With DFT-r2SCAN, we obtain for Zr2In3 [P4/m] a zirconium 4d density of states at the Fermi energy per eV per zirconium atom of 0.90, an indium 5s density of states at the Fermi energy per eV per indium atom of 0.034 and an indium 5p density of states at the Fermi energy per eV per indium atom of 0.17.
With DFT-r2SCAN, we obtain for the barium palladium silicide BaPdSi [P2$_1$/c, no. 14] a barium 5d density of states at the Fermi energy per eV per barium atom of 0.35, a palladium 4d density of states at the Fermi energy per eV per palladium atom of 0.17 and a silicon 3p density of states at the Fermi energy per eV per silicon atom of 0.48.
Calculations on intermetallic Zr$_8$In [I4/mmm, no. 139] with DFT-r2SCAN yield a zirconium 4d density of states at the Fermi energy per eV per zirconium atom of 0.93, an indium 5s density of states at the Fermi energy per eV per indium atom of 0.077 and an indium 5p density of states at the Fermi energy per eV per indium atom of 0.29.
Calculations on intermetallic LaMgAg [P$\bar{6}$2m, no. 189] with DFT-r2SCAN yield a lanthanum 5d density of states at the Fermi energy per eV per lanthanum atom of 1.76, a lanthanum 4f density of states at the Fermi energy per eV per lanthanum atom of 0.20 and a silver 4d density of states at the Fermi energy per eV per silver atom of 0.053.
Calculations on intermetallic NaZn$_{13}$ [Fm$\bar{3}$c, no. 226] with DFT-r2SCAN yield a zinc 3d density of states at the Fermi energy per eV per zinc atom of 0.002.
Calculations on the lanthanum gold zinc germanide La$_2$AuZn$_3$Ge$_4$ [P$\bar{4}$m2, no. 115] with DFT-r2SCAN yield a lanthanum 5d density of states at the Fermi energy per eV per lanthanum atom of 0.19, a lanthanum 4f density of states at the Fermi energy per eV per lanthanum atom of 0.11, a gold 5d density of states at the Fermi energy per eV per gold atom of 0.049, a zinc 3d density of states at the Fermi energy per eV per zinc atom of 0.008, a germanium 4s density of states at the Fermi energy per eV per germanium atom of 0.026 and a germanium 4p density of states at the Fermi energy per eV per germanium atom of 0.20.
With DFT-r2SCAN, we obtain for intermetallic Cu$_4$AuGa [Pmmn, no. 59] a copper 3d density of states at the Fermi energy per eV per copper atom of 0.10, a gold 5d density of states at the Fermi energy per eV per gold atom of 0.093, a gallium 4s density of states at the Fermi energy per eV per gallium atom of 0.095 and a gallium 4p density of states at the Fermi energy per eV per gallium atom of 0.49.
Calculations on intermetallic Mg$_8$Pt$_2$Sn [C2/m, no. 12] with DFT-r2SCAN yield a platinum 5d density of states at the Fermi energy per eV per platinum atom of 0.11, a tin 5s density of states at the Fermi energy per eV per tin atom of 0.037 and a tin 5p density of states at the Fermi energy per eV per tin atom of 0.47.